We ran r2SCAN ΔSCF on r2SCAN+rVV10 geometries on a surface N atom (bonded to 4 Ga; 2.6 Å below the surface's top heavy atom; one of 6 alike) of GaN(10-10) slab with each top Ga terminated by a single OH and each top N by a single H (remark: its lab check passed, but had no case like this) and found that its N 1s ionization potential (IP, relative to vacuum, aligned to one experimental line) is 402.27 eV, its N 1s chemical shift referenced to the substrate's own N 1s line is 0.09 eV, its ΔBE_initial(N 1s) vs. substrate peak is -0.07 eV and its final-state relaxation term in BE(N 1s) − BE(substrate N 1s) is 0.16 eV.
When a Ga atom (bonded to 5 O at 1.82 to 2.11 Å) in InGaZnO$_4$ in the amorphous phase (defect-free quenched configuration #5) is calculated with HSE06 on r2SCAN geometries (remark: such values missed their lab check; a learned potential made the glass), the C_Q(⁷¹Ga) is -18.8 MHz.